Simulation summary

[r²SCAN+rVV10] PbHgNpBr₆ [P3̄1c]: highest NQR transition frequency for Br = 44.2 MHz
[DFT (r2SCAN)] Sr₂PtGeN [P2₁/m]: L* value = 69, CIELAB red-green coordinate a* = -2, CIE b* = 15, colour coordinate C* (CIELAB) = 15
[DFT (r2SCAN)] Ni₂Pt [Cm]: net magnetization = 0.66 μ_B/atom
[DFT (r2SCAN)] CaMg₂In₄ [I4/mmm]: minimum Mg–Mg interatomic distance = 2.95 Å, minimum In–In interatomic distance = 3.06 Å, shortest Ca–In bond length = 3.27 Å
[r²SCAN+U] Tl₂Ba₃SrCu₂HgO₁₀ [I4mm]: mean Bader atomic volume of thallium = 19.1 Å^3, mean Bader atomic volume of barium = 23.4 Å^3, mean Bader atomic volume of strontium = 16.8 Å^3, mean Bader atomic volume of copper = 9.7 Å^3, mean Bader atomic volume of mercury = 31.7 Å^3, mean Bader atomic volume of oxygen = 14.0 Å^3
[DFT (r2SCAN)] Lu5Ir4Ge10 [P4/mbm]: Lu 5d orbital occupancy per atom = 2.2, EF-referenced center of mass of the occupied Lu 5d partial DOS = -3.36 eV, Lu 4f orbital occupancy per atom = 14, EF-referenced center of mass of the occupied Lu 4f partial DOS = -5.25 eV, Ir 5d orbital occupancy per atom = 8.1, EF-referenced center of mass of the occupied Ir 5d partial DOS = -3.45 eV
[r²SCAN+U] Li₄CoFeO₆ [P1]: n-type DOS effective mass = 4.0 m_0, effective density of states at the conduction band edge at 300 K = 2e+20 per cm³, energy difference from the first conduction band to the next with the same spin = 0.40 eV, hole effective mass = 7.6 m_0, effective hole mass for density of states calculations = 9.7 m_0, hole effective density of states (Nv) at 300 K = 7.6e+20 per cm³
[r²SCAN+rVV10 shifted to the HSE06 gap] C₁₆H₁₃N₃O₅S [P1̄]: static refractive index n(0) = 1.85, high-frequency dielectric constant = 3.42, real part of the complex refractive index at 589 nm = 1.92, long-wavelength birefringence = 0.512, birefringence Δn at 589 nm = 0.616, Abbe value = 14
[r²SCAN+U] PuO(OH) [P21/m]: energy above hull (E_hull) = 66 meV atom⁻¹, theoretical density = 9.17 g cm⁻³
[r²SCAN+U] CaFe₃Ti₄O₁₂ [Im3̄]: modulus of rigidity (G) = 113 GPa, Young's modulus E = 288 GPa, ν = 0.28, theoretical density = 4.69 g cm⁻³, hydrostatic bulk modulus = 217 GPa, universal elastic anisotropy index = 0.11
[r²SCAN + spin-orbit coupling] SrGe₂As₂ [P4₂mc]: valence-band spin-splitting energy = 0.00 meV, energy separation of the spin-split conduction bands = 11 meV
[hybrid DFT (HSE06)] TlAu3O6 [C2/m]: computed min. direct gap = 2.57 eV, computed energy gap including spin-orbit interaction = 2.48 eV, computed lowest direct bandgap including spin-orbit interaction = 2.54 eV